ZnTe, doped with 10^18.02 cm⁻³ Li, grown at 550 °C with anion share 1 / VASP (PBEsol) (remark: in holes, at the solubility limit) / log10 of the doping limit per cubic centimeter 19.94
Ga-doped Ge (10^19.84 cm⁻³) grown at 700 °C / VASP (PBEsol with hybrid band edges) (remark: in holes, at the solubility limit) / log10 of the doping limit per cubic centimeter 20.49